Calculated properties

1. Bi2Se2Te, sheet, +2% biaxial strain in its plane: LDA wavenumber of the lowest-lying optical phonon at the Brillouin zone centre (negative if imaginary) 43.12 cm^-1
2. orthorhombic ordered PbTe0.5S0.5 in Imma: SevenNet-0 (machine-learned potential) atomic volume 32.1 Å³/atom